LiF(100), ligand transfer F* + Htfac → tfac* + HF (tfac = trifluoroacetylacetonate), which hands tfac to a top Li atom (originally bonded to 5 F), 1.18 nm² cell by HSE06-D3(BJ)//r2SCAN+rVV10 (remark: not checked against measurements; includes a rearrangement after desorption; the ligand ends on another atom) => desorption energy of the gaseous product -0.28 eV
clean (10-10) AlN, reaction CBr4(g) → CBr3* + Br* (dissociative adsorption; CBr3 goes to the Al atom and Br to the N atom) at two bonded surface atoms (bare Al and bare N), slab area 1.23 nm² per cell by HSE06-D3(BJ)//r2SCAN+rVV10 (remark: its k-points omit Γ, so the gap may be too wide) => computed gap of the thin slab with its surface states (before the step) 4.17 eV, highest occupied level of the slab (before the step, relative to vacuum) -6.33 eV, lowest unoccupied level of the slab (before the step, relative to vacuum) -2.16 eV
InF3(01-12), ligand transfer F* + Zn(C2H5)2 → C2H5* + ZnF(C2H5), which hands C2H5 to a top In atom (originally bonded to 6 F), 1.17 nm^2 surface supercell by r2SCAN+rVV10 (remark: other bonds change too; the saddle may be that of another motion) => Bader charge of the reacting F atom at the transition state -0.77 e, Bader charge of the reacting Zn atom at the transition state 1.06 e, Bader charge of the reacting C atom at the transition state -0.24 e
amorphous In-Ga-Zn oxide (In:Ga:Zn = 5:1:6), O atom (of those within 4 Å) whose 1s level changes most at an O vacancy (charge 0) by LAK on r2SCAN geometries (remark: such values missed their lab check; a learned potential made the glass; some sites may ionize in a larger cell; some sites include a lasting rearrangement of the glass) => size of the quadrupole coupling C_Q of ¹⁷O (mean over 26 sites) 2.77 MHz, size of the quadrupole coupling C_Q of ¹⁷O (lowest of 26 sites) 0.77 MHz, size of the quadrupole coupling C_Q of ¹⁷O (highest of 26 sites) 5.68 MHz, scatter (1σ) of the size of the quadrupole coupling C_Q of ¹⁷O (over 26 sites) 1.22 MHz, size of the quadrupole coupling C_Q of ¹⁷O (mean over the 3 sites where it's bonded to 1 Ga and 3 Zn) 1.95 MHz, size of the quadrupole coupling C_Q of ¹⁷O (mean over the 3 sites where it's bonded to 2 In, 1 Ga and 1 Zn) 2.23 MHz
unmodified GaN (10-10) surface, ordered monolayer of the alcohol C10H5F17O (R-OH → RO* + H*, R = 1H,1H,2H,2H-perfluorodecyl, H* on a surface anion), 1-molecule cell, 2.03 molecules/nm² by rev-vdW-DF2 => number of gauche bonds in the tails 0 per cell, mean number of bonds to the surface 1 per molecule, bond length from the molecule's O to the surface's Ga 1.85 Å
splitting of surface-bound SiH3Cl into surface-bound SiH3 and one chlorine adatom on the Si termination of C54-TiSi2(111) precovered with C6H6 at an areal density of 1.7 nm⁻², cell cross-section 1.82 nm^2 by optB88-vdW//rev-vdW-DF2 (remark: the same calculation in rev-vdW-DF2 missed its lab check on clean surfaces' barriers; only an estimate, as no saddle converged; the clean surface's value is doubtful; the clean surface's cell may differ in width) => energy of the transition state less that on the clean surface, both relative to the gas -0.33 eV
dissociation of adsorbed RuCl2(CO)3 into RuCl(CO)3* and Cl* on the Ru/Si-terminated (110) surface of CsCl-type RuSi at a Cl precoverage of 5.1 nm⁻², cell cross-section 0.97 nm^2 by rev-vdW-DF2 (remark: this method missed its lab check on clean surfaces' barriers; the surface itself rearranges; the layer rearranges into a higher form than its reference, and a lower one may exist) => energy of the transition state relative to the gas-phase reactant -1.79 eV, energy of the transition state less that on the clean surface, both relative to the gas 1.09 eV
transition state in the aqueous oxidation of the Ge-H bond of Ge(SiH3)3-H (a cluster model of SiGe) by peracetic acid with HF, 3 further explicit waters, etchant at 1 mol/L, its parts already together, one-step oxidation; at this point: Ge-O forms, H-O forms, Ge-H breaks and O-O breaks by B3LYP-D4/C-PCM => Ge-H distance (bond to the leaving group) 1.636 Å, magnitude of the imaginary frequency 778 cm-1, Ge-O distance (forming bond) 3.016 Å, angle between the forming bond and the bond to the leaving group 9 degrees
TiAl3 intermetallic (I4/mmm, tetragonal), He interstitial migration, rate-limiting transition state for 3D diffusion, He with 2 Ti and 4 Al neighbors by DFT (r2SCAN) => shortest He-Ti distance 1.90 Å, shortest He-Al distance 2.06 Å, distance of He from the nearest ideal Al site 1.78 Å, length of He's hop 3.31 Å
α-cristobalite SiO2(101) with a single-silanol density of 4.9 nm⁻², band of the bend of OH bonded to Si (the 3rd highest in wavenumber of 6 such; one mode per cell) at the reacting site before the step Si-O-H* + HfCl4 → Si-O-HfCl3* + HCl (earlier: SiCl4 binds at O-H and loses Cl as HCl, then H2O replaces the grafted group's Cl with OH, releasing HCl (three times)), supercell cross-section 1.6 nm² by DFT-PBEsol (remark: not checked against measurements) => infrared intensity (per cell, field normal to the surface) 9.3 km/mol
thermal atomic layer deposition of Mo on Mo(321) from MoO2Cl2 and Al(CH3)3, with MoO2Cl2 dosed first, doses: 10 Pa for 2 s then 100 Pa for 10 s, with 5 s purges by a mean-field microkinetic model on RPBE//rev-vdW-DF2 (worse than guessing on published processes) (remark: this model missed its lab check; every site acts as a step edge in the model; crowding rests on a rough rule; saturation is unsure, as dense layers rebuild the surface; no growth of Mo, with solid C favoured; that may be false, as this functional puts deposition too far uphill) => net Mo growth per cycle (200 °C) 0.0070 atoms/nm²
diamond cubic Si (Fd-3m, cubic), C_Si–Bi_Si pair, most stable geometry for each charge state by hybrid DFT (HSE06) => lowest principal value of the elastic dipole (positive if it expands the crystal) (charge -1, Fermi level at the valence band top) -10.2 eV, middle principal value of the elastic dipole (positive if it expands the crystal) (charge -1, Fermi level at the valence band top) -10.2 eV, highest principal value of the elastic dipole (positive if it expands the crystal) (charge -1, Fermi level at the valence band top) 7.8 eV
the reaction Al(N(CH3)2)Cl* → Al(N(CH3)2)* + Cl* on Al/Cu-terminated θ-CuAl2(101) by rev-vdW-DF2 => Al-Cl distance in the transition state (breaking bond) 3.01 Å, magnitude of the transition state's imaginary frequency (rigid slab) 92 cm-1, net Bader charge on the adsorbate in the transition state -0.61 e, zero-point correction to the forward barrier -0.03 eV
[Zr(C4H4O5)(H2O)5]2+ cation in aqueous media, distorted capped trigonal prismatic, singlet, ligand bound by 1 alcohol O and 1 carboxyl O, protonated at carboxyl O; ligand, in any protonation state: L-malate by ωB97M-V/SMD//B3LYP-D4 with no outer waters => HOMO energy -10.214 eV, LUMO energy (may be a diffuse state) 0.390 eV, continuum solvation energy -996.5 kJ/mol, dipole moment (about the center of mass) 23.97 D
reaction TiCp(NH)Cl3* + H* → TiCp(NH)Cl2* + HCl* on N/Ti-terminated TiN(100) by harmonic transition-state theory on optB88-vdW//rev-vdW-DF2 (remark: the same calculation in rev-vdW-DF2 missed its lab check on barriers; a reactant or product has no intact minimum) => log10 of the forward rate constant in s⁻¹ (200 °C, per site at unit coverages) -6.6, log10 of the forward rate constant in s⁻¹ (300 °C, per site at unit coverages) -3.2, log10 of the forward rate constant in s⁻¹ (400 °C, per site at unit coverages) -0.7
clean GaAs(110) slab, intact adsorbed ZrCp(NMe2)3, adsorption density 0.74 nm⁻² by r2SCAN on r2SCAN+rVV10 geometries => shift of the vacuum level by the adsorbate (relative to the adsorbate-free surface) -1.07 eV
a-InGaZnO (In:Ga:Zn = 2:3:1), O atom (bonded to 3 Ga at 1.86 to 1.90 Å), pristine, quenched model 8 by LAK on r2SCAN geometries (remark: such values missed their lab check; a learned potential made the glass) => quadrupole coupling C_Q of ¹⁷O 5.60 MHz
amorphous SiO2 on amorphous InGaZnO4 (model 2), O vacancy with added N (charge -1; 1.7 Å into the amorphous SiO2 from the interface; nearest its centre are N at 0.0 Å, Si at 1.7 Å and Si at 1.7 Å) in a stack by PBEsol on HSE06 geometries (remark: atoms' shifts narrowly missed their lab check; one small model of the interface) => initial-state O 1s binding-energy shift caused by the defect (one atom 2.7 Å from the defect's centre, the highest in value of 3 sorts there) -0.04 eV, initial-state O 1s binding-energy shift caused by the defect (one atom 2.8 Å from the defect's centre, the lower in value of 2 sorts there) -0.48 eV, initial-state O 1s binding-energy shift caused by the defect (one atom 2.8 Å from the defect's centre, the higher in value of 2 sorts there) -0.16 eV, initial-state O 1s binding-energy shift caused by the defect (mean over 2 atoms 3.2 Å from the defect's centre) -0.12 eV, initial-state Si 2p binding-energy shift caused by the defect (one atom 3.2 Å from the defect's centre) -0.22 eV, initial-state O 1s binding-energy shift caused by the defect (one atom 3.3 Å from the defect's centre) -0.13 eV
cleavage of one Al–Cl bond in adsorbed Al(N(CH3)2)Cl2 to give adsorbed Al(N(CH3)2)Cl and Cl on Al-terminated Ni2Al3(10-11) by optB88-vdW//rev-vdW-DF2 (remark: the same calculation in rev-vdW-DF2 missed its lab check) => activation barrier from the adsorbed reactant 0.35 eV, energy of the transition state relative to the gas-phase reactant -2.64 eV
tetragonal (P42/nmc) phase of Hf0.25Zr0.75O2 doped with Sr on 6.25% of cation sites, with 3.12% of the O sites vacant for charge compensation, zero pressure, one Zr23Hf7Sr2O62 SQS by DFT (LDA) (remark: the same calculation in r2SCAN+rVV10 missed its lab check; the tetragonal cell is distorted, and is tetragonal only on average; nearer to cubic than to tetragonal) => mean static permittivity (at fixed strain) 34.9, lowest principal static permittivity (at fixed strain) 28.1, middle principal static permittivity (at fixed strain) 29.0, highest principal static permittivity (at fixed strain) 47.5
a-InGaZnO (In:Ga:Zn = 1:2:1), O atom (bonded to 2 Ga and 1 Zn at 1.86 to 1.98 Å), pristine, quenched model 7 by r2SCAN with semicore states (remark: such values missed their lab check; a learned potential made the glass) => quadrupole coupling C_Q of ¹⁷O 5.40 MHz
a-InGaZnO (In:Ga:Zn = 4:2:3), In atom (bonded to 5 O; to 6 O without the defect; 2.57 Å from the defect) at an O vacancy holding one H (charge -1; as H on metal; the missing O was bonded to 1 In, 1 Ga and 1 Zn; nearest metals Ga at 1.8 Å, Zn at 2.5 Å, In at 2.6 Å, Zn at 3.0 Å and In at 3.5 Å) by HSE06 on r2SCAN geometries (remark: such values missed their lab check, which had only other elements; a learned potential made the glass; it may ionize in a larger cell; metals trap two of the electrons, and in HSE06 such forms are almost never as stable as charge +1) => quadrupole coupling C_Q of ¹¹⁵In -197 MHz
4H-SiC, P_C–Cl_C pair, 4H polytype, charge 0, Cs symmetry, local vibrational mode: the highest of 3, mainly a stretch of Si-P, in a phonon gap by HSE06 at r2SCAN's lattice (remark: its lab check passed, but had no case like this) => harmonic wavenumber 682 cm-1
silicon-doped BP (F-43m) with a dopant concentration of 6.7×10²⁰ atoms/cm³ (1.56% of the phosphorus replaced), periodic dopants in charge state q = 0, undoped lattice parameters from r2SCAN, w/o SOC by TASK on r2SCAN geometries (remark: the same calculation in HSE06 missed its lab check) => optical effective mass (undoped host with as many holes in rigid bands) 0.354 m_e, unscreened plasma energy (undoped host with as many holes in rigid bands) 1.62 eV
tetragonal SrTiO3, point defect Hg_Ti, total spin moment of 0 μB in the 0 charge state and 1 μB in the -1 charge state, with a metastable structure in the 0 charge state by hybrid DFT (HSE06) (remark: one charge is never the lowest (negative U); depends on the cell's size; may include a distortion of the host itself; such energies were too low in their lab check) => vertical emission energy if radiative (electron capture at charge 0) 1.10 eV, vertical photoionization energy (hole release from charge 0) 2.25 eV
a-GaZnO (Ga:Zn = 1:5), O atom (neighbours Ga at 1.83 Å (which has 4 O), Zn at 1.93 Å (4 O), Zn at 2.03 Å (4 O), Zn at 2.06 Å (3 O); 2.45 Å from the defect) at an O vacancy holding one H (charge +1; as H on metal; the missing O was bonded to 1 Ga and 2 Zn; nearest metals Zn at 1.7 Å, Zn at 1.9 Å, Ga at 2.4 Å, Zn at 2.8 Å and Zn at 2.8 Å) by DFT (r2SCAN) (remark: such values missed their lab check; a learned potential made the glass) => quadrupole coupling C_Q of ¹⁷O -2.93 MHz, field-gradient asymmetry η 0.26
one monolayer of Sn2SeTe in the SnS structure type, oriented with Sn,Se above and Sn,Te below, with the ferroelectric distortion removed, cell fully relaxed by DFT-PBEsol (remark: not checked against measurements) => energy relative to the polar form 9.53 meV per 4-atom cell
Cs adatom on free-standing O-doped 1H-MoTe2 monolayer (one upper-face Te replaced by O) by rev-vdW-DF2 on r2SCAN+rVV10 geometries (remark: not checked against measurements) => barrier to pass through the sheet from where it lands (from above) 6.83 eV, barrier to pass through the sheet from where it lands (from below) 6.15 eV
a-InGaZnO (In:Ga:Zn = 1:3:6), O atom (bonded to 4 Zn; 2.97 Å from the defect) at two interstitial H from a split H2 (charge 0; as one H on metal and a hydroxyl; the metals nearest to either H are Zn at 1.7 Å, Zn at 1.8 Å, Ga at 2.3 Å, Zn at 2.5 Å and In at 2.7 Å) by LAK on r2SCAN geometries (remark: such values missed their lab check; a learned potential made the glass) => quadrupole coupling C_Q of ¹⁷O -1.90 MHz
Ge (Fd-3m, cubic), ordered alloy with Ti substituting for 1 of 16 Ge atoms, F-43m Ge15Ti cell, zero net charge, (111)[11-2] shear deformation with all other strains free to relax by DFT (r2SCAN) => strain normal to the plane (at 21% shear strain) 0.2 %, strain normal to the plane (at 24.5% shear strain) 0.1 %, strain normal to the plane (at 26.2% shear strain) 0.1 %
a-InGaO (In:Ga = 1:1), O atom (bonded to 1 In and 3 Ga; to 3 Ga without the defect; 3.38 Å from the defect) at an O vacancy (charge 0; the missing O was bonded to 1 In and 2 Ga; nearest metals Ga at 1.5 Å, Ga at 1.7 Å, In at 2.3 Å, In at 3.5 Å and In at 3.6 Å) by HSE06 on r2SCAN geometries (remark: such values missed their lab check; a learned potential made the glass; the sign means little, as η is near 1) => quadrupole coupling C_Q of ¹⁷O -3.93 MHz
third transition state for Al–Sb bond cleavage in Al(OH)2(H2O)-SbH2 (AlSb cluster model) by H3PO4 in water, 3 further explicit waters, etchant at 1 mol/L, a path on which the metal first binds the new group; at this point: H transfer by ωB97M-V/SMD//B3LYP-D4 => intrinsic atomic orbital charge on the leaving Sb -0.15 e